Simulation summary

HSE06 predicts that interstitial H near the interface of amorphous Al2O3 on amorphous Si3N4 (2.3 Å into the amorphous Si3N4 from interface 2, bonded to 1 N at charge +1, bonded to 1 Si at charge -1) (remark: one site in one model) has a spin-only total magnetic moment of the supercell, charge state -1 of 0.00 Bohr magnetons, a shortest bond distance from the H atom, to a neighbouring Si, charge state -1 of 1.453 angstrom and an IAO charge of the H atom, charge state -1 of -0.17 e.

r2SCAN on r2SCAN+rVV10 geometries predicts that an F atom (bonded to Xe, and to Hf of the surface) of intact adsorbed XeF2 on clean monoclinic HfO2(001) surface (coverage = 0.95/nm2) (remark: the surface is metastable, as it has a lower form; at best metastable, as a reacted form is lower; less sure, as electrons probably drifted into a level that the hole pulls down) has a net Bader charge of the core-ionized fluorine atom, core-hole charge included of -0.02 e and an adsorbate's uptake of Bader electrons in response to core ionisation (overstates the charge transfer) of 0.25.

PBEsol on HSE06 geometries predicts that an interstitial carbon atom in α-germanium (at the measured lattice, charge +1, spin 1/2, about C2v symmetry, nucleus: Ge with 1 C at 1.95 Å and 3 Ge at 2.43 to 2.55 Å, 1.95 Å from the atom with the most spin, mean of 2 alike) (remark: the isotropic part lacks core polarization) has a ⁷³Ge isotropic HF parameter a of 5.48 MHz and an anisotropic ⁷³Ge hyperfine coupling constant b (A∥ = a + 2b) of 0.41 MHz.

ωB97M-V/C-PCM//B3LYP-D4 predicts that the aqueous-phase reaction of HF with SiH(SiH3)2-SiH3 (Si cluster model) that breaks the Si-Si bond (explicit solvation by 4 further H2O, 1 mol dm⁻³ etchant, direct mechanism involving no adduct, as an alternative to the lowest route found) (remark: this method missed its lab check) has a free energy of activation ΔG_act (25 °C, max. rise from reactants or any prior minimum) of 133.7 kJ/mol.

r2SCAN+rVV10 gives the reaction O-H* + SnMe(NMe2)3 → O-SnMe(NMe2)2* + HNMe2 (first ligand exchange) on OH-terminated α-cristobalite SiO2(101) with 4.9 OH nm⁻² as single silanols (cell area 1.63 nm²) a highest occupied level of the slab relative to the vacuum level after the reaction and removal of any gaseous product of -5.22 eV, a slab ε_LUMO referenced to the vacuum level (after the step, any evolved gas removed) of -1.13 eV and a reaction-induced change in the cell's outward surface dipole, with any gaseous byproduct removed, relative to the surface before the step of 0.76 e Å.

rev-vdW-DF2 predicts that cleavage of SiH2I2* into SiH2I* and I* on CsCl-structured RuSi(110) with Ru/Si termination and 5.1 preadsorbed I per nm² (supercell area of 0.97 nm²) (remark: not checked against measurements) has a Δ_rE for separately adsorbed species of -0.40 eV.

r2SCAN+rVV10//rev-vdW-DF2 predicts that the reaction MoH2(EtCp)2* → MoH2(EtCp)* + (EtCp)* on Mo(110) precovered with 9.1 CO per nm² (supercell area of 1.75 nm²) (remark: the same calculation in rev-vdW-DF2 missed its lab check on clean surfaces' barriers; an adsorbate's ring lies on the surface, and has nearly left its metal; an adsorbed state may be short-lived; the barrier may be far too high, as the path may not begin at the reactant's lowest pose; the barrier may be far too high, as the top wasn't joined to the reactant; no saddle, as the path falls straight to the products) has a peak energy of the proposed reaction pathway with respect to the adsorbed reactant of 1.11 eV.

ωB97X-D3(BJ) gives the transition state of the gas-phase ligand exchange GeCl4 + BBr3 → GeBrCl3 + BBr2Cl (singlet path) an imaginary frequency magnitude of 72 cm-1 and a q_Hirshfeld (first reactant fragment) of 0.12 e.

r2SCAN predicts that dipalladium silicide (space group P-62m) (Fe2P structure, under uniaxial tensile stress along [0001]) (remark: past the first instability in r2SCAN) has a Cauchy stress at 27.5% tensile strain of 21.3 GPa, a Cauchy stress at 30% tensile strain of 22.1 GPa, a Cauchy stress at 32.5% tensile strain of 22.6 GPa, a Cauchy stress at 35% tensile strain of 23.1 GPa, a Cauchy stress at 37.5% tensile strain of 23.4 GPa and a Cauchy stress at 40% tensile strain of 23.6 GPa.

DD-PBE0 + transition-state theory with r2SCAN prefactors predicts that H at an interstitial site in amorphous In-Ga oxide (In:Ga = 1:1 at. ratio) (averaged over sites) (remark: a learned potential made the glass; not checked against measurements; leaves out hops that are too fast for the theory, which lowers the mean) has a log10 proton-transfer rate constant (s⁻¹) at 400 °C, O–H···O → O···H–O, lowest-barrier hop, q = +1 of 7.8.

harmonic transition-state theory on RPBE//rev-vdW-DF2 predicts that HCOOH(ads) → COOH(ads) + H(ads) on Rh(211) at a Cl precoverage of 5.6 nm⁻² (supercell area of 1.07 nm²) (remark: the barrier may be too high, as the path starts above the reactants' lowest state; any barrier to entering the layer is left out) has a log10 of the reactive uptake coefficient at 300 °C, excluding site blocking by the layer of -12.9.

rev-vdW-DF2 with spin-orbit coupling gives a bilayer of MoSiGeN4 (N-Si-N-Mo-N-Ge-N from the bottom) in AbBcBbA CaAbAaC stacking (bottom-up stacking notation, uppercase anions) (remark: not checked against measurements) a calculated band gap E_g of 0.68 eV.

LAK on r2SCAN geometries predicts that an O atom (neighbours In at 2.05 Å (which has 6 O), In at 2.12 Å (6 O), In at 2.17 Å (6 O), In at 2.65 Å (5 O); 2.75 Å from the defect) at an O vacancy (charge 0; the missing O was bonded to 2 In and 1 Ga; nearest metals In at 1.6 Å, Ga at 1.7 Å, In at 2.6 Å, In at 3.3 Å and In at 3.6 Å) in a-InGaO (In:Ga = 2:1) (remark: such values missed their lab check; a learned potential made the glass) has a nuclear quadrupole coupling constant C_Q of ¹⁷O of -3.71 MHz and an electric field gradient asymmetry parameter of 0.58.

HSE06 on r2SCAN geometries gives an O atom (bonded to 2 In and 2 Zn; 2.66 Å from the defect) at interstitial H (charge -1; as a hydroxyl; nearest metals Zn at 2.2 Å, Zn at 2.5 Å, Zn at 2.6 Å, In at 2.8 Å and In at 2.9 Å) in a-InZnO (In:Zn = 1:2) (remark: such values missed their lab check; a learned potential made the glass; it may ionize in a larger cell; metals trap two of the electrons, and in HSE06 such forms are almost never as stable as charge +1; the sign means little, as η is near 1) a nuclear quadrupole coupling constant C_Q of ¹⁷O of -3.01 MHz.

binary-encounter-Bethe (BEB) theory on Hartree-Fock orbitals with an ωB97M-V threshold predicts that gaseous MoO2Cl(OMe) (name: chloro(methoxo)dioxomolybdenum) (remark: not checked against measurements) has a total EI cross section (12 eV) of 0.0434 Å² and a total EI cross section (15 eV) of 0.652 Å².

HSE06 gives vacant Ga site near the interface of pseudomorphic In0.5Ga0.5As on InP(001) (5.2 Å into the In0.5Ga0.5As from interface 1, site bonded to 4 As) (remark: one site in one model; one charge is only metastable; the defect moves or rebonds away from this site; not converged with the cell's size; this method missed its lab check) an E_t − E_v (+1/-3), In0.5Ga0.5As of 0.56 eV, a (+1/-3) charge transition level below the CBM of In0.5Ga0.5As of -0.05 eV, an E_t − E_v (+1/-3), InP of 1.03 eV and a (+1/-3) charge transition level below the CBM of InP of 0.30 eV.

harmonic transition-state theory on RPBE//rev-vdW-DF2 predicts that the reaction Ni(CO)4* → Ni(CO)3* + CO* on Ni-terminated δ-Ni2Si(100) (axes b < a < c) precovered with 22.9 Ni per nm² (supercell area of 1.05 nm²) (remark: may be too fast, as any rise to the separated fragments isn't counted) has a log10 of the reaction probability per incident gas molecule at 300 °C of 0.0.

DD-PBE0 on HSE06 geometries predicts that substitutional palladium on the gallium site in wurtzite gallium mononitride (space group P6_3mc) (charge 0, spin 3/2, about C3v symmetry, nucleus: Pd with 4 N at 2.09 Å, part of the defect and with the most spin) has a N↑ − N↓ in the atom's Voronoi cell of 1.417 electrons.

HSE06 predicts that substitutional yttrium on the aluminum site paired with substitutional scandium on the aluminum site in wurtzite aluminium nitride (space group P6_3mc) (energetically preferred configuration in each charge state) (remark: the pair may not be bound; a charge isn't stable at this strain; not checked against measurements) has a defect level E(+1/0) − E_v, (001) biaxial strain of +2% of -0.092 eV.

rev-vdW-DF2 gives (CH3)2NNH2(ad) → CH3N(CH2)NH2(ad) + H(ad) on EtCp/Ir(111) (EtCp precoverage 1.9 × 10¹⁴ cm⁻²) (supercell area of 1.61 nm²) (remark: this method missed its lab check on clean surfaces' barriers; any barrier to entering the layer is left out) a saddle-point energy with respect to the gaseous reactant of -0.51 eV.

HSE06 gives C_Si near the SiO2/4H-SiC polar-face interfaces (model 3) (SiC side of interface 2 between C-face 4H-SiC(000-1) and SiO2, depth 1.6 Å, site with bonds to 4 C) (remark: one site in one model; one charge is only metastable; this method missed its lab check) a thermodynamic transition level ε(0/-1) relative to the 4H-SiC valence band maximum of 3.82 eV, an E_C − ε(0/-1) of 4H-SiC of -0.69 eV, a thermodynamic transition level ε(0/-1) relative to the valence band maximum of amorphous SiO2 of 6.48 eV and a trap level (0/-1) below E_C of a-SiO2 of 0.99 eV.

PBEsol gives the band of the Hf-Cl stretch of Cl bonded to Hf (mixed with the Zn-S stretch of SH bonded to Hf and Zn; one mode per cell) at the reacting site after the step S-H* + HfCl4 → S-HfCl3* + HCl on sphalerite-type ZnS(110) with a 2:1 mix of molecular and dissociated (SH + H) H2S, totaling one molecule per surface Zn (1.2 nm² surface cell) (remark: the product may have lower forms) a ν̃_harm of 312 cm-1.

rev-vdW-DF2 predicts that the band of the umbrella of CH3 bonded to Si (one mode per cell) at the reacting site after the step SiHMe3 → SiMe3* + H* on clean (0001) surface of ruthenium (1.0 nm² surface cell) (remark: such values missed their lab check in r2SCAN+rVV10; the product may have lower forms) has a ν̃_harm of 1211 cm-1.

r2SCAN gives a-InGaZnO (In:Ga:Zn = 4:2:3) with one O atom replaced by F (where the host O had one 2.08 Å bond to Zn and three bonds to In of 2.11, 2.18 and 2.21 Å) (remark: a learned potential made the glass; not checked against measurements; one site in one model) a Fermi level, counted upwards from the conduction band minimum, at which the ion takes two electrons and parts into a neutral O vacancy and a distant ion (charge +1) of 0.79 eV.